crystal; space group; theory; longitudinal modulus used as AMSET input [GPa]
Li2SnS3; C2/c; strained cells' stresses (r2SCAN); 90
Be2SnGeSb4; I-4; strained cells' stresses (r2SCAN); 104
Tl2ThTe3; C2/m; strained cells' stresses (r2SCAN+rVV10); 51
CdSe (cadmium selenide); P3221; strained cells' stresses (r2SCAN+rVV10); 41